Na3IrH6 in Pnma; r2SCAN; volume 11.5 Å3/atom
Y2FeAl4Ge2 in I4/mmm; r2SCAN; shear modulus of elasticity 65.2 GPa; Young's modulus of elasticity 158 GPa; Poisson ratio 0.21; crystallographic density D_x 4.84 g/cm3; K 92.1 GPa; universal anisotropy index A^U 0.06
Fr2TlNbO4 in I-4; r2SCAN; electron band mass 0.62 m_0
K2HgNpS4 in P2/m; r²SCAN+rVV10; magnetisation μ_0M 0.17 T
CaNi2Si in R-3m; r2SCAN; interband part of Im ε(ω) at a photon energy of 3 eV 9.0; interband part of Im ε(ω) at a photon energy of 5 eV 5.5
Mg7Zn5 in C2/m; r2SCAN; average Bader volume per Mg atom 7.8 Å³; average Bader volume per Zn atom 33.2 Å³
Eu3AsBr3 in Pm-3m; r²SCAN+rVV10; magnetization M 3.00 μB/atom
La3GaI3 in I4_132; r²SCAN+rVV10; heat of formation -1.35 eV/atom
Fe2Rh5Sn in Pbam; r2SCAN; size of the spin moment per iron atom with spin-orbit interaction included 3.43 Bohr magnetons; net spin moment μ_S from a spin-orbit calculation 9.44 μB per formula unit
Sc3O3Se in R-3; r2SCAN; average net Bader charge per Sc atom 1.86 e; average net Bader charge per O atom -1.40 e; average net Bader charge per Se atom -1.36 e
La2Zn4Ga3Al in P-4m2; r2SCAN; heat of formation -0.56 eV/atom
MgV4Sb2(PO4)6 in C2; r²SCAN+U; n(P 3p) per atom summed over filled states 1.0; centroid of the occupied P 3p PDOS (E_VBM = 0) -7.93 eV; n(O 2p) per atom summed over filled states 5.0; centroid of the occupied O 2p PDOS (E_VBM = 0) -5.83 eV
LiYI4 in C2/m; r²SCAN+rVV10 shifted to the HSE06 gap; refractive index at 589 nm for light polarized along a 2.11; b-axis refractive index at 589 nm 2.15; refractive index n for 589 nm light polarised normal to (001) 2.20
YSbI6 in C2, Sb-121 Mossbauer data; r²SCAN+rVV10; antimony isomer shift referenced to InSb -8.44 mm/s; Sb quadrupole interaction eQV_zz 0.53 mm/s; V_zz(Sb) -1.21 ×10²¹ V/m²; EFG asymmetry parameter η at the Sb site 0.32
SrMg4Ga in Cmcm; r2SCAN; bare conduction-electron plasma energy E_p 4.00 eV; minimum principal-axis bare plasma energy ħω_p,min 3.41 eV; energy of the lowest plasmon mode 10.90 eV; localized surface plasmon resonance quality factor −ε_1/ε_2 at 633 nm 0.29; solar energy absorption of an opaque layer 32 %; daylight transmission at 10 nm thickness 19 %
Ir3Si5 in P2_1/c; r²SCAN + spin-orbit coupling; SOC-induced valence-band spin splitting 0.00 meV; valence-band spin-splitting constant 0.00 eV Å; SOC-induced conduction-band spin splitting 0.00 meV; CB spin-splitting coefficient α 0.00 eV Å